DFT results

crystal, space group, case, functional, result
Ag4CuIn, P3m1, -, hybrid DFT (HSE06), electronic DOS in a window of about ±0.4 eV centered on the Fermi energy 0.233 states/eV per atom
cubic Laves phase TiCr2, -, "Ag substitutional on Ti (AgTi), 1 in 8", DFT (PBEsol), electronic DOS in a window of about ±0.4 eV centered on the Fermi energy 0.887 states/eV per atom
orthorhombic Si4C3Ge, "Pmn2_1, No. 31", "neutral Ge vacancy (VGe), 32-atom cell", DFT (r2SCAN), electronic DOS in a window of about ±0.4 eV centered on the Fermi energy 0.106 states/eV per atom
monoclinic In2Al2N3P, "Pm, No. 6", "neutral In antisite on the P site (InP), 32-atom cell", HISS, electronic DOS in a window of about ±0.4 eV centered on the Fermi energy 0.015 states/eV per atom
tetragonal Ta2Co, "I4/mcm, No. 140", -, HSEsol, electronic DOS in a window of about ±0.4 eV centered on the Fermi energy 0.636 states/eV per atom
tetragonal BaRu2AsP, "I4mm, No. 107", -, DFT (PBEsol), electronic DOS in a window of about ±0.4 eV centered on the Fermi energy 0.376 states/eV per atom
orthorhombic Fe4CoB2Si, "Fmmm, No. 69", -, hybrid DFT (HSE06), electronic DOS in a window of about ±0.4 eV centered on the Fermi energy 0.334 states/eV per atom; electron spin polarization in an energy window around E_F -47.98 %; highest spin magnetic moment among all atomic sites 2.718 μB
La2Ni2Zn, C2/m, -, OFR2, electronic DOS in a window of about ±0.4 eV centered on the Fermi energy 0.793 states/eV per atom
monoclinic La6SbBi5, "C2/m, No. 12", -, hybrid DFT (HSE06), electronic DOS in a window of about ±0.4 eV centered on the Fermi energy 0.109 states/eV per atom
trigonal Rh2NiZn3, "P-3m1, No. 164", "Al substitutional on Zn (AlZn) (next to 1 Ni, 7 Rh and 6 Zn), 1 in 18", optPBE-vdW, electronic DOS in a window of about ±0.4 eV centered on the Fermi energy 0.449 states/eV per atom
trigonal Nb4Mo5, "P-3m1, No. 164", -, WC, electronic DOS in a window of about ±0.4 eV centered on the Fermi energy 0.570 states/eV per atom
monoclinic TiInSn, "P2_1/m, No. 11", -, AM05, electronic DOS in a window of about ±0.4 eV centered on the Fermi energy 0.611 states/eV per atom
hexagonal Ti4AuZnC2, "P-6m2, No. 187", "Al substitutional on Zn (AlZn), 1 in 4", HSE12s, electronic DOS in a window of about ±0.4 eV centered on the Fermi energy 0.470 states/eV per atom
orthorhombic Mg2PtPd, "Cmmm, No. 65", "neutral Pt vacancy (VPt), 32-atom cell", DFT (r2SCAN), electronic DOS in a window of about ±0.4 eV centered on the Fermi energy 0.255 states/eV per atom
tetragonal VFe4Al3, "P4/mmm, No. 123", "neutral Al vacancy (Vac(Al)) (site 1 of 2), 32-atom cell", DFT (PBEsol), electronic DOS in a window of about ±0.4 eV centered on the Fermi energy 0.766 states/eV per atom; electron spin polarization in an energy window around E_F -46.22 %; net spin magnetisation per cell 9.333 μB; highest spin magnetic moment among all atomic sites 1.254 μB
tetragonal Sc6ZnIn, "P4/mmm, No. 123", "Hg substitutional on Zn (HgZn), 1 in 4", DFT (LDA), electronic DOS in a window of about ±0.4 eV centered on the Fermi energy 1.427 states/eV per atom